DFT results

isolated neutral Mn–Pt diatomic system, lowest state found, head-on (180° c.m. scattering), c.m. energies / scalar-relativistic Hartree-Fock (remark: not checked against measurements; lacks spin-orbit coupling, which matters here) / distance of closest approach (at 3 eV): 1.885 Å / distance of closest approach (at 10 eV): 1.641 Å / distance of closest approach (at 30 eV): 1.378 Å / distance of closest approach (at 100 eV): 1.090 Å
isolated neutral La–Hf diatomic system, lowest state found, head-on (180° c.m. scattering), c.m. energies / scalar-relativistic PBE0 (remark: not checked against measurements; lacks spin-orbit coupling, which matters here) / distance of closest approach (at 1 eV): 2.007 Å / distance of closest approach (at 3 eV): 1.921 Å / distance of closest approach (at 10 eV): 1.748 Å / distance of closest approach (at 30 eV): 1.530 Å / distance of closest approach (at 100 eV): 1.252 Å
an isolated pair of neutral Ne and Bi atoms, lowest electronic state found, head-on collision, by centre-of-mass energy / scalar-relativistic Hartree-Fock (remark: not checked against measurements; lacks spin-orbit coupling, which matters here) / distance of closest approach (at 1 eV): 2.429 Å / distance of closest approach (at 3 eV): 2.033 Å / distance of closest approach (at 10 eV): 1.603 Å / distance of closest approach (at 30 eV): 1.309 Å / distance of closest approach (at 100 eV): 1.030 Å
an isolated pair of neutral Li and Zn atoms, lowest electronic state found, head-on collision, by centre-of-mass energy / scalar-relativistic r2SCAN (remark: not checked against measurements) / distance of closest approach (at 1000 eV): 0.266 Å / distance of closest approach (at 3000 eV): 0.1576 Å
isolated neutral Cl–Fe diatomic system, lowest state found, head-on (180° c.m. scattering), c.m. energies / scalar-relativistic MP2 (remark: not checked against measurements; less sure, as one determinant describes the pair poorly) / distance of closest approach (at 1 eV): 1.597 Å
an isolated pair of neutral C and Co atoms, lowest electronic state found, head-on collision, by centre-of-mass energy / scalar-relativistic PBE0 (remark: not checked against measurements) / distance of closest approach (at 1 eV): 1.187 Å / distance of closest approach (at 3 eV): 1.135 Å / distance of closest approach (at 10 eV): 1.022 Å / distance of closest approach (at 30 eV): 0.870 Å / distance of closest approach (at 100 eV): 0.686 Å / distance of closest approach (at 300 eV): 0.521 Å
isolated neutral K–La diatomic system, lowest state found, head-on (180° c.m. scattering), c.m. energies / scalar-relativistic CCSD(T) (remark: not checked against measurements) / distance of closest approach (at 1000 eV): 0.605 Å
isolated neutral N–Cl diatomic system, lowest state found, head-on (180° c.m. scattering), c.m. energies / scalar-relativistic Hartree-Fock (remark: not checked against measurements) / distance of closest approach (at 1000 eV): 0.3236 Å / distance of closest approach (at 3000 eV): 0.1932 Å
isolated neutral O–I diatomic system, lowest state found, head-on (180° c.m. scattering), c.m. energies / scalar-relativistic PBE0 (remark: not checked against measurements) / distance of closest approach (at 1 eV): 1.502 Å / distance of closest approach (at 3 eV): 1.442 Å / distance of closest approach (at 10 eV): 1.318 Å / distance of closest approach (at 30 eV): 1.154 Å / distance of closest approach (at 100 eV): 0.931 Å / distance of closest approach (at 300 eV): 0.694 Å
isolated neutral S–Mn diatomic system, lowest state found, head-on (180° c.m. scattering), c.m. energies / scalar-relativistic r2SCAN (remark: not checked against measurements) / distance of closest approach (at 1000 eV): 0.4656 Å / distance of closest approach (at 3000 eV): 0.3083 Å
isolated neutral Zr–Pb diatomic system, lowest state found, head-on (180° c.m. scattering), c.m. energies / scalar-relativistic r2SCAN (remark: not checked against measurements; r2SCAN's free Zr atom has a configuration that isn't the lowest in CCSD(T); lacks spin-orbit coupling, which matters here) / distance of closest approach (at 1 eV): 2.160 Å / distance of closest approach (at 3 eV): 2.045 Å / distance of closest approach (at 10 eV): 1.824 Å / distance of closest approach (at 30 eV): 1.568 Å / distance of closest approach (at 100 eV): 1.260 Å
isolated neutral He–Cr diatomic system, lowest state found, head-on (180° c.m. scattering), c.m. energies / scalar-relativistic CCSD(T) (remark: not checked against measurements) / distance of closest approach (at 1000 eV): 0.2158 Å / distance of closest approach (at 3000 eV): 0.1133 Å
isolated neutral Sc–Mn diatomic system, lowest state found, head-on (180° c.m. scattering), c.m. energies / scalar-relativistic r2SCAN (remark: not checked against measurements) / distance of closest approach (at 1 eV): 1.572 Å / distance of closest approach (at 3 eV): 1.458 Å / distance of closest approach (at 10 eV): 1.302 Å / distance of closest approach (at 30 eV): 1.115 Å / distance of closest approach (at 100 eV): 0.886 Å / distance of closest approach (at 300 eV): 0.690 Å
isolated neutral Br–Ta diatomic system, lowest state found, head-on (180° c.m. scattering), c.m. energies / scalar-relativistic ωB97M-V (remark: not checked against measurements) / distance of closest approach (at 300 eV): 0.916 Å / distance of closest approach (at 1000 eV): 0.677 Å / distance of closest approach (at 3000 eV): 0.501 Å
isolated neutral Y–Os diatomic system, lowest state found, head-on (180° c.m. scattering), c.m. energies / scalar-relativistic r2SCAN (remark: not checked against measurements; lacks spin-orbit coupling, which matters here) / distance of closest approach (at 1 eV): 1.709 Å / distance of closest approach (at 3 eV): 1.658 Å / distance of closest approach (at 10 eV): 1.543 Å / distance of closest approach (at 30 eV): 1.382 Å / distance of closest approach (at 100 eV): 1.160 Å
isolated neutral As–Re diatomic system, lowest state found, head-on (180° c.m. scattering), c.m. energies / scalar-relativistic CCSD(T) (remark: not checked against measurements; lacks spin-orbit coupling, which matters here) / distance of closest approach (at 1 eV): 1.824 Å / distance of closest approach (at 3 eV): 1.749 Å / distance of closest approach (at 10 eV): 1.605 Å / distance of closest approach (at 30 eV): 1.411 Å / distance of closest approach (at 100 eV): 1.144 Å / distance of closest approach (at 300 eV): 0.903 Å